DFT results

r²SCAN+rVV10 run on (100)-oriented TiO2/SnO2 superlattice in the rutile structure, alternating layers 3 and 3 cation planes thick, mechanically free (remark: not checked against measurements) finished: energy relative to 0.5 rutile TiO2 + 0.5 rutile SnO2 = 67.8 meV per formula unit